First-principles data

crystal & space group & case & theory & remark & work function [eV] \\
\hline
Cu3Ag2 & P4/mmm & (100) facet, 6.9 Å film & PBEsol & - & 4.3 \\
InAg2Zr & P4mm & (110) facet, 9.0 Å film & PBEsol & - & 4.2 \\
silver(II) triflate & P-1 & two-dimensional structure, 2 layers & HSE06+D3(BJ) & doubtful & 7.5 \\
IrLaSb & P-62m & (10-10) facet, 12.9 Å film & PBEsol & - & 2.8 \\